Experimentally, AlBeNa4Si4O12Cl (I-4) has a refractive index of 1.495 (tugtupite, at 589 nm) and a size of the birefringence of 0.006 (tugtupite, single crystal, at 589 nm). tugtupite (AlBeNa4Si4O12Cl) was studied in r2SCAN shifted to the HSE06 gap, where its refractive index extrapolated to infinite wavelength equals 1.49, its high-frequency dielectric constant ε∞ equals 2.22, its 589 nm refractive index equals 1.50, its optical birefringence (λ → ∞) equals 0.011, its birefringence at a wavelength of 589 nm equals 0.012 and its reciprocal dispersive power equals 71.
CsGaH4 (Pnma) was studied in r2SCAN shifted to the HSE06 gap, where its refractive index extrapolated to infinite wavelength equals 1.63, its high-frequency dielectric constant ε∞ equals 2.65, its 589 nm refractive index equals 1.66, its optical birefringence (λ → ∞) equals 0.009, its birefringence at a wavelength of 589 nm equals 0.010 and its reciprocal dispersive power equals 33.